First-principles data

crystal & space group & case & theory & remark & result \\
\hline
MnFeO$_3$ & Cc & - & r2SCAN+U & - & V/N 10.2 Å3/atom \\
Rh$_2$MnSi & Fm$\bar{3}$m & (331) surface & r2SCAN+rVV10 & - & work function φ 4.46 eV \\
LaBiSbO6 & C2/c & - & r2SCAN+rVV10 & - & calculated E$_{gap}$ 2.14 eV \\
BaCaAu2As2 & Pnnm & - & r2SCAN & - & G 32 GPa; modulus of elasticity in tension 81 GPa \\
Cs5Se2I & I4/mcm & - & HSE06 & - & calculated smallest direct gap 2.33 eV \\
TiTaBi$_2$ & C2/m & - & r2SCAN+rVV10 & - & V/N 22.2 Å3/atom \\
SrI$_2$ & Fm$\bar{3}$m & - & r2SCAN & - & net magnetization 0.00 μB/atom \\
U4Co4ZnAl & P4/m & - & r2SCAN & the magnetic order is undecided & largest local moment 1.67 Bohr magnetons; μ_0M_s 0.45 T; absolute value of the spin polarization at E$_F$ 29 % \\
MgV$_4$O$_{10}$ & P$\bar{1}$ & - & r2SCAN+U & the magnetic order is undecided & largest local moment 0.74 Bohr magnetons; μ_0M_s 0.13 T; energy change from FM to the most stable non-FM ordering 0.0 meV per magnetic atom \\
BaMnSbSe$_4$ & P2$_1$/c & - & r2SCAN & - & V/N 31.1 Å3/atom \\
Mg$_3$V$_7$Si$_5$O$_{20}$ & C2/m & - & r2SCAN+U & - & largest local moment 2.18 Bohr magnetons; μ_0M_s 0.10 T; energy change from FM to the most stable non-FM ordering -271 meV per magnetic atom \\
TiAlAs2 & Pnma & - & r2SCAN+rVV10 & - & largest local moment 0.58 Bohr magnetons; μ_0M_s 0.00 T; absolute value of the spin polarization at E$_F$ 0.00 %; energy change from FM to the most stable non-FM ordering -12 meV per magnetic atom \\
Fe2Ni2Ir & C2 & - & r2SCAN & - & V/N 12.0 Å3/atom \\
Pb$_5$TiO$_8$ & Cccm & - & HSE06 & - & calculated smallest direct gap 2.56 eV \\
Ti$_4$MnInGaAl & Pmmm & (101) surface & r2SCAN & - & work function φ 4.02 eV \\
SrAu$_2$O$_4$ & I4$_1$/a & - & r2SCAN+rVV10 & - & mass density 9.37 g/cc; energy above the lowest-energy combination of other phases -218 meV/atom; cohesive energy of the solid 4.28 eV atom⁻¹ \\
Zr$_3$Ti$_3$Cr$_6$Ge$_5$Si & P$\bar{6}$2m & (10$\bar{1}$0) surface & r2SCAN & - & work function φ 3.76 eV \\
Mn4SiO10 & P-421m & - & r2SCAN & - & bulk elastic modulus 265 GPa \\
NdPd₃H₄ & P4̄2₁m & - & HSE06+D3 & 4f levels left out & calculated E$_{gap}$ 0.30 eV \\
Nb3Mn3GaGe2 & P-62m & - & LDA & the magnetic order is undecided & largest local moment 1.20 Bohr magnetons; μ_0M_s 0.00 T; absolute value of the spin polarization at E$_F$ 0.00 %; energy change from FM to the most stable non-FM ordering -31 meV per magnetic atom \\
ZrSe$_4$ & P2$_1$ & - & r2SCAN+rVV10 & - & mass density 5.18 g/cc; energy above the lowest-energy combination of other phases 70 meV/atom; cohesive energy of the solid 4.28 eV atom⁻¹ \\
Zn$_2$Al$_2$O$_5$ & P2$_1$ & - & r2SCAN & - & calculated smallest direct gap 2.02 eV \\
Li$_2$MnNb$_2$O$_5$ & R3m & - & r2SCAN+U & - & largest local moment 3.79 Bohr magnetons; μ_0M_s 0.00 T; energy change from FM to the most stable non-FM ordering -291 meV per magnetic atom \\
Na$_2$CrMoO$_4$ & P2/m & - & r2SCAN+U & - & largest local moment 2.47 Bohr magnetons; μ_0M_s 0.00 T; energy change from FM to the most stable non-FM ordering -86 meV per magnetic atom \\
LiBeGe$_{14}$Bi & F$\bar{4}$3m & - & r2SCAN & - & net magnetization 0.00 μB/atom \\
La$_2$Pd$_2$S$_5$ & P4$_2$/m & - & r2SCAN+rVV10 & - & V/N 22.0 Å3/atom \\
MoCoP4 & P21 & no spin & r2SCAN+rVV10 & - & formation energy per atom -0.52 eV atom⁻¹ \\
Rb$_3$IrO$_4$ & I4/mmm & - & r2SCAN & the magnetic order is undecided & largest local moment 0.67 Bohr magnetons; μ_0M_s 0.00 T; energy change from FM to the most stable non-FM ordering -1 meV per magnetic atom \\
Ba$_3$Nb$_2$O$_8$ & C2/c & - & HSE06 & - & calculated smallest direct gap 6.20 eV \\
NaScTe$_2$ & P$\bar{3}$m1 & (01$\bar{1}$2) surface & r2SCAN+rVV10 & - & valence band maximum below the vacuum level 4.64 eV \\
Y$_3$Ni$_3$Fe$_2$O$_{12}$ & Ia$\bar{3}$d & - & r2SCAN+U & - & calculated E$_{gap}$ 0.62 eV \\
TiAgAu$_2$P$_5$ & Pm & - & r2SCAN+rVV10 & - & mass density 7.54 g/cc; energy above the lowest-energy combination of other phases 97 meV/atom; cohesive energy of the solid 4.01 eV atom⁻¹; DOS at the Fermi level 0.24 per eV per atom \\